{"formula": "Cs2PdTe2", "sg": "Pbam", "xc": "DFT (r2SCAN)", "electron effective mass [electron masses]": 0.65}
{"formula": "Si3CN4", "sg": "Pm", "xc": "DFT-PBEsol", "electron effective mass [electron masses]": 0.51}
{"formula": "zinc telluride (ZnTe)", "sg": "R-3m", "case": "2D form, 3 layers thick", "xc": "HSE06+D3", "electron effective mass [electron masses]": 0.11}
{"formula": "ordered RbNa0.5Li0.5CuAs", "sg": "Pm", "xc": "DFT-PBEsol", "electron effective mass [electron masses]": 0.24}
{"formula": "SrPb2O2Cl2", "sg": "C2/m", "case": "2D form, 1 monolayer", "xc": "DFT (LDA)", "electron effective mass [electron masses]": 0.51}
{"formula": "ordered ZnTe0.75Se0.25", "sg": "I4mm", "xc": "rVV10", "electron effective mass [electron masses]": 0.25}
{"formula": "PdSnS", "sg": "Pca2_1", "xc": "DFT (r2SCAN)", "remark": "doubtful: the gap is so narrow that the bands may be inverted", "electron effective mass [electron masses]": 0.66}
{"formula": "RaSb2O6", "sg": "P-31m", "xc": "DFT-PBEsol", "electron effective mass [electron masses]": 0.38}